{"formula": "a free-standing (001) film of 12 cation layers cut from polar orthorhombic (Pca21) HfO2", "case": "polar axis c, with 1 × (OH⁻ added on the positive face and H⁺ added on the negative face) per 26 Å² cell", "xc": "one-shot HSE06 on r²SCAN+rVV10 orbitals and geometries", "remark": "this method missed its lab check; sensitive to the arrangement of H; the k-mesh can miss a band edge", "ionisation energy from the bulk band edge (polarisation's positive face) [eV]": 7.90, "depth of the bulk valence band maximum below the vacuum level of the negative polar face [eV]": 7.26}
{"formula": "a free-standing (001) film of 2 cation layers cut from monoclinic (P21/c) ZrO2", "case": "with 2 H2O taken up on each face per 27 Å² cell", "xc": "HSE06 on r²SCAN+rVV10 geometries", "remark": "this method missed its lab check; sensitive to the arrangement of H; the k-mesh can miss a band edge", "depth of the bulk valence band maximum below the average of the two surface vacuum levels [eV]": 7.09}
{"formula": "M-phase (P21/c) Hf0.5Zr0.5O2 (010) film with 6 layers of metal ions and vacuum on both sides", "case": "Hf and Zr in alternate planes, with 1 × (O replaced by 2 Cl) on each face per 27 Å² cell", "xc": "r²SCAN+rVV10", "remark": "not checked against measurements; the k-mesh can miss a band edge", "IE (higher-E_vac face) [eV]": 7.81, "ionization potential (IP) at the face with the lower vacuum level [eV]": 7.41, "electron affinity of the surface with the higher vacuum level [eV]": 4.27, "electron affinity (EA) on the lower-vacuum-level side [eV]": 3.86, "calculated band gap Eg (counting any surface states) [eV]": 3.55}
{"formula": "free-standing α-PbO2-type (Pbcn) TiO2(110) slab with 4 cation layers", "case": "indexed on a 4.5 × 5.5 × 4.9 Å cell, bare", "xc": "one-shot HSE06 on r²SCAN+rVV10 orbitals and geometries", "remark": "not checked against measurements; the k-mesh can miss a band edge", "ionisation potential averaged over the two faces [eV]": 8.22}
{"formula": "6-cation-layer free-standing (001) slab of C2/m θ-Al2O3", "case": "indexed on a 11.8 × 2.9 × 5.6 Å cell, 2×1 cell, with 2 × (O replaced by 2 F) on each face per 34 Å² cell", "xc": "r²SCAN+rVV10", "remark": "not checked against measurements; the k-mesh can miss a band edge", "ionisation potential averaged over the two faces [eV]": 10.22, "electron affinity χ (two-surface average) [eV]": 4.38, "calculated band gap Eg (counting any surface states) [eV]": 5.84}
{"formula": "free-standing SnO2(100) thin film (rutile, P42/mnm, 3 cation layers)", "case": "bare", "xc": "one-shot HSE06 on r²SCAN+rVV10 orbitals and geometries", "remark": "not checked against measurements; the k-mesh can miss a band edge", "ionisation potential averaged over the two faces [eV]": 9.02}
{"formula": "(10-10) slab in vacuum with 6 cation layers cleaved from bulk wurtzite GaN (space group P6_3mc)", "case": "2×1 cell, with 2 HCl taken up on each face per 33 Å² cell", "xc": "one-shot HSE06 on r²SCAN+rVV10 orbitals and geometries", "remark": "this method missed its lab check; sensitive to the arrangement of H; the k-mesh can miss a band edge", "depth of the bulk valence band maximum below the average of the two surface vacuum levels [eV]": 8.20}
{"formula": "9-cation-layer free-standing (110) slab of NaCl-type MgO (Fm-3m)", "case": "bare", "xc": "HSE06 on r²SCAN+rVV10 geometries", "remark": "this method missed its lab check; the k-mesh can miss a band edge", "depth of the bulk valence band maximum below the average of the two surface vacuum levels [eV]": 6.36}
{"formula": "6-cation-layer free-standing (100) slab of NaCl-type ZnO (Fm-3m)", "case": "bare", "xc": "HSE06 on r²SCAN+rVV10 geometries", "remark": "this method missed its lab check; the k-mesh can miss a band edge", "depth of the bulk valence band maximum below the average of the two surface vacuum levels [eV]": 5.96}
{"formula": "a free-standing (101) film of 6 cation layers cut from tetragonal (P42/nmc) HfO2", "case": "indexed on a 3.6 × 3.6 × 5.2 Å cell, 1×2 cell, bare, doped with 2 La for Hf and 1 O vacancy per 89 Å² cell, dopants in the middle layers", "xc": "r²SCAN+rVV10", "remark": "not checked against measurements; the doped film is only metastable; the k-mesh can miss a band edge", "IE (higher-E_vac face) [eV]": 7.14, "ionization potential (IP) at the face with the lower vacuum level [eV]": 7.04, "electron affinity of the surface with the higher vacuum level [eV]": 2.63, "electron affinity (EA) on the lower-vacuum-level side [eV]": 2.53, "calculated band gap Eg (counting any surface states) [eV]": 4.51}
{"formula": "M-phase (P21/c) HfO2 (-111) film with 6 layers of metal ions and vacuum on both sides", "case": "bare, doped with 1 Mg for Hf and 1 O vacancy per 44 Å² cell, dopants in the second cation layer", "xc": "one-shot HSE06 on r²SCAN+rVV10 orbitals and geometries", "remark": "not checked against measurements; the k-mesh can miss a band edge", "ionization potential (IP) at the face nearest the dopants [eV]": 7.77, "ionisation energy of the far face [eV]": 7.60, "E_vac − E_CBM at the surface near the dopants [eV]": 2.80, "depth of the conduction band minimum below the vacuum level of the far face [eV]": 2.63, "calculated band gap Eg (counting any surface states) [eV]": 4.97}
{"formula": "Pca2_1 HfO2 (100) slab in vacuum (6 cation layers)", "case": "polar axis c, 1×2 cell, bare, doped with 1 Ti for Hf per 51 Å² cell, dopants in the middle layers", "xc": "r²SCAN+rVV10", "remark": "not checked against measurements; the doped film is only metastable; the k-mesh can miss a band edge", "IE (higher-E_vac face) [eV]": 7.66, "ionization potential (IP) at the face with the lower vacuum level [eV]": 7.56, "electron affinity of the surface with the higher vacuum level [eV]": 4.57, "electron affinity (EA) on the lower-vacuum-level side [eV]": 4.47, "calculated band gap Eg (counting any surface states) [eV]": 3.09}